Ba<sub>2</sub>CaCl<sub>6</sub> (space group P-62m), cell parameters taken from Ba<sub>2</sub>SrCl<sub>6</sub> by r²SCAN => mean distance to the nearest neighbour 3.096 Å, mean distance from the Ca site to its 9 nearest neighbours 3.061 Å